First-principles data

Crystal	Symmetry	System	Method	Remark	Defect formation enthalpy ΔH<sub>f</sub> [eV]
triclinic Al<sub>5</sub>PAs<sub>3</sub>Sb	P1, #1	Al<sub>i</sub><sup>0</sup>, 30-atom cell, chemical potentials of the pure elements	rev-vdW-DF2	doubtful: it includes the strain energy of another functional's geometry	3.1
WSe<sub>2</sub>	-	Vac<sub>W</sub><sup>0</sup> in a sheet, 36-site supercell, μ_Se at the Se-rich limit	PET-OMat-S (machine-learned potential)	-	2.4
monoclinic AgCu<sub>4</sub>Al<sub>5</sub>	Cm, #8	Vac<sub>Cu</sub><sup>0</sup> (next to 2 Ag, 7 Al and 3 Cu), 30-atom cell, chemical potentials of the pure elements	PBEsol	-	0.8
hexagonal InGaSe<sub>2</sub>	P-6m2, #187	Vac<sub>In</sub><sup>0</sup>, 32-atom cell, chemical potentials of the pure elements	PET-OMat-S+D3(BJ) (machine-learned potential)	-	2.3